Relaxed structures from a DFT study of the reaction CBr4(g) → CBr3* + Br* (dissociative adsorption; CBr3 goes to the In atom and Br to the As atom) at two bonded surface atoms (bare In and bare As) on clean InAs(110)

They can include metastable forms and reference structures, such as a clean host or a free molecule. Learned potentials proposed many of the starting structures, and made any amorphous part.

A slab (As30Br4CH12In30), relaxed in r2SCAN+rVV10 with the first 24 atoms held:
77
Lattice="12.9031 0 0 0 12.1652 0 0 0 30" pbc="T T F"
H 0 1.01 6
H 4.301 1.01 6
H 8.602 1.01 6
H 0 7.093 6
H 4.301 7.093 6
H 8.602 7.093 6
H 2.151 3.679 6.18
H 6.452 3.679 6.18
H 10.753 3.679 6.18
H 2.151 9.761 6.18
H 6.452 9.761 6.18
H 10.753 9.761 6.18
In 0 0 7.429
In 4.301 0 7.429
In 8.602 0 7.429
As 2.151 4.562 7.429
As 6.452 4.562 7.429
As 10.753 4.562 7.429
In 0 6.083 7.429
In 4.301 6.083 7.429
In 8.602 6.083 7.429
As 2.151 10.645 7.429
As 6.452 10.645 7.429
As 10.753 10.645 7.429
In 2.158 2.949 9.538
In 6.447 2.943 9.527
In 10.747 2.945 9.531
In 2.15 9.036 9.536
In 6.45 9.037 9.539
In 10.757 9.035 9.54
As 0.002 1.435 9.599
As 4.301 1.417 9.619
As 8.599 1.423 9.608
As 0.002 7.505 9.609
As 4.3 7.511 9.603
As 8.602 7.514 9.6
As 2.151 4.416 11.741
As 6.448 4.424 11.714
As 10.747 4.413 11.729
In 12.897 5.946 11.711
In 4.297 5.955 11.703
In 8.602 5.953 11.696
As 2.15 10.537 11.712
As 6.451 10.524 11.726
As 10.761 10.534 11.721
In 0.003 12.071 11.717
In 8.602 12.056 11.732
In 4.307 12.066 11.761
As 4.291 7.538 13.817
As 8.61 7.547 13.802
As 12.89 7.503 13.841
As 0.008 1.429 13.881
As 4.307 1.4 13.942
As 8.597 1.424 13.892
In 6.445 2.952 13.938
In 2.126 9.042 13.908
In 10.76 9.066 13.945
In 2.17 2.948 13.981
In 10.755 2.951 13.966
In 6.447 9.059 13.954
In 4.246 5.6 15.535
In 8.718 5.614 15.514
In 0.024 5.548 15.555
In 8.573 11.615 15.599
In 12.889 11.603 15.564
In 4.292 11.618 15.713
As 6.489 4.417 16.145
As 2.104 10.26 16.244
As 2.162 4.255 16.303
As 10.781 4.253 16.288
As 6.457 10.271 16.292
As 10.737 10.322 16.283
Br 5.895 2.383 18.106
Br 3.721 0.064 18.617
C 5.256 1.023 19.454
Br 6.653 11.913 19.866
Br 4.633 1.895 21.061

A slab (As30Br4CH12In30), relaxed in r2SCAN+rVV10 with the first 24 atoms held:
77
Lattice="12.9031 0 0 0 12.1652 0 0 0 30" pbc="T T F"
H 0 1.01 6
H 4.301 1.01 6
H 8.602 1.01 6
H 0 7.093 6
H 4.301 7.093 6
H 8.602 7.093 6
H 2.151 3.679 6.18
H 6.452 3.679 6.18
H 10.753 3.679 6.18
H 2.151 9.761 6.18
H 6.452 9.761 6.18
H 10.753 9.761 6.18
In 0 0 7.429
In 4.301 0 7.429
In 8.602 0 7.429
As 2.151 4.562 7.429
As 6.452 4.562 7.429
As 10.753 4.562 7.429
In 0 6.083 7.429
In 4.301 6.083 7.429
In 8.602 6.083 7.429
As 2.151 10.645 7.429
As 6.452 10.645 7.429
As 10.753 10.645 7.429
In 2.15 2.952 9.539
In 6.454 2.95 9.535
In 10.751 2.954 9.54
In 2.151 9.029 9.53
In 6.45 9.033 9.538
In 10.752 9.034 9.538
As 4.302 1.43 9.603
As 8.603 1.427 9.604
As 12.901 1.43 9.605
As -0.001 7.509 9.606
As 4.301 7.507 9.605
As 8.602 7.509 9.607
As 2.15 4.429 11.733
As 6.455 4.431 11.724
As 10.755 4.432 11.734
In 0.002 5.966 11.718
In 4.304 5.959 11.713
In 8.603 5.966 11.72
As 2.148 10.524 11.711
As 6.45 10.515 11.732
As 10.749 10.516 11.731
In 4.303 12.053 11.713
In 8.598 12.053 11.718
In 12.897 12.053 11.715
As 4.305 7.505 13.845
As 0.008 1.426 13.868
As 4.298 1.439 13.855
As 8.595 1.45 13.852
As 0.003 7.512 13.864
As 8.598 7.512 13.868
In 2.162 9.034 13.915
In 2.151 2.975 13.974
In 6.438 2.985 13.967
In 10.756 2.96 13.964
In 6.447 9.042 13.962
In 10.752 9.036 13.954
In 4.333 11.629 15.544
In 8.615 11.641 15.54
In 8.586 5.538 15.567
In 12.898 5.541 15.568
In 12.892 11.605 15.551
In 4.277 5.634 15.666
As 2.174 10.329 16.234
As 2.141 4.254 16.29
As 6.431 4.264 16.281
As 10.744 4.255 16.283
As 6.477 10.347 16.279
As 10.746 10.324 16.279
Br 3.874 7.908 17.918
Br 6.838 7.233 18.96
C 4.95 7.058 19.368
Br 4.454 5.195 19.53
Br 4.553 7.998 21.013

A slab (As30Br4CH12In30), relaxed in r2SCAN+rVV10 with the first 24 atoms held:
77
Lattice="12.9031 0 0 0 12.1652 0 0 0 30" pbc="T T F"
H 0 1.01 6
H 4.301 1.01 6
H 8.602 1.01 6
H 0 7.093 6
H 4.301 7.093 6
H 8.602 7.093 6
H 2.151 3.679 6.18
H 6.452 3.679 6.18
H 10.753 3.679 6.18
H 2.151 9.761 6.18
H 6.452 9.761 6.18
H 10.753 9.761 6.18
In 0 0 7.429
In 4.301 0 7.429
In 8.602 0 7.429
As 2.151 4.562 7.429
As 6.452 4.562 7.429
As 10.753 4.562 7.429
In 0 6.083 7.429
In 4.301 6.083 7.429
In 8.602 6.083 7.429
As 2.151 10.645 7.429
As 6.452 10.645 7.429
As 10.753 10.645 7.429
In 2.152 2.945 9.525
In 6.453 2.95 9.538
In 10.749 2.953 9.541
In 2.158 9.036 9.544
In 6.449 9.033 9.537
In 10.746 9.031 9.534
As 4.301 1.423 9.608
As 8.602 1.425 9.607
As 12.902 1.428 9.598
As 0.002 7.516 9.604
As 4.302 7.505 9.608
As 8.599 7.509 9.603
As 6.462 4.441 11.726
As 2.156 4.459 11.699
As 10.741 4.453 11.728
In 4.324 5.974 11.732
In 8.595 6 11.738
In 12.893 5.974 11.715
As 6.459 10.503 11.734
As 10.74 10.508 11.724
In 4.307 12.022 11.705
In 12.897 12.02 11.684
In 8.598 12.057 11.727
As 2.15 10.49 11.755
As 4.343 1.393 13.844
As 12.869 1.421 13.795
In 2.167 2.833 13.787
As 8.579 1.457 13.855
In 10.735 2.968 13.94
As 0.006 7.536 13.862
As 4.307 7.461 13.887
As 8.591 7.562 13.879
In 6.432 3.014 13.974
In 2.201 9.041 14.023
In 6.406 9.07 13.994
In 10.755 9.089 13.987
In 8.561 5.582 15.56
In 12.681 5.617 15.58
In 0.046 11.691 15.579
In 4.284 11.653 15.634
In 8.597 11.654 15.563
As 2.179 4.5 15.887
In 4.559 5.917 16.008
As 6.503 4.209 16.32
As 10.661 4.223 16.308
As 2.141 10.34 16.32
As 6.459 10.367 16.315
As 10.775 10.405 16.289
C 2.063 3.358 17.54
Br 0.488 2.149 17.585
Br 3.69 2.256 17.727
Br 4.312 7.478 17.98
Br 1.935 4.52 19.087

A slab (As30Br4CH12In30), relaxed in r2SCAN+rVV10 with the first 24 atoms held:
77
Lattice="12.9031 0 0 0 12.1652 0 0 0 30" pbc="T T F"
H 0 1.01 6
H 4.301 1.01 6
H 8.602 1.01 6
H 0 7.093 6
H 4.301 7.093 6
H 8.602 7.093 6
H 2.151 3.679 6.18
H 6.452 3.679 6.18
H 10.753 3.679 6.18
H 2.151 9.761 6.18
H 6.452 9.761 6.18
H 10.753 9.761 6.18
In 0 0 7.429
In 4.301 0 7.429
In 8.602 0 7.429
As 2.151 4.562 7.429
As 6.452 4.562 7.429
As 10.753 4.562 7.429
In 0 6.083 7.429
In 4.301 6.083 7.429
In 8.602 6.083 7.429
As 2.151 10.645 7.429
As 6.452 10.645 7.429
As 10.753 10.645 7.429
In 6.449 2.948 9.535
In 10.752 2.948 9.532
In 2.154 2.95 9.537
In 2.159 9.037 9.541
In 6.443 9.033 9.537
In 10.75 9.031 9.535
As 0.002 1.429 9.6
As 4.3 1.421 9.613
As 8.602 1.428 9.603
As 0.005 7.514 9.604
As 4.299 7.502 9.609
As 8.597 7.514 9.601
As 2.156 4.443 11.73
As 6.455 4.435 11.721
As 10.744 4.449 11.713
In 4.316 5.968 11.732
In 8.594 5.986 11.72
In 12.899 5.966 11.711
As 2.152 10.505 11.743
As 6.458 10.511 11.728
As 10.748 10.515 11.722
In -0.001 12.038 11.697
In 4.308 12.039 11.726
In 8.6 12.054 11.716
As 8.576 1.447 13.847
As 12.874 1.428 13.824
As 4.34 1.39 13.891
In 2.173 2.856 13.868
In 10.728 2.96 13.917
As 0.002 7.532 13.85
As 4.309 7.479 13.868
As 8.595 7.539 13.863
In 6.435 3.011 13.971
In 2.189 9.041 13.987
In 6.421 9.062 13.972
In 10.746 9.071 13.966
In 8.593 5.555 15.538
In 12.708 5.613 15.577
In 4.297 11.591 15.626
In 8.59 11.644 15.55
In 12.898 11.65 15.558
As 2.219 4.568 15.949
In 4.596 5.968 16.002
As 6.513 4.227 16.304
As 10.692 4.2 16.282
As 2.118 10.314 16.309
As 6.475 10.327 16.309
As 10.746 10.363 16.28
Br 1.942 1.51 17.292
C 2.117 3.483 17.663
Br 4.322 7.551 17.956
Br 3.755 3.69 18.683
Br 0.615 4.04 18.77
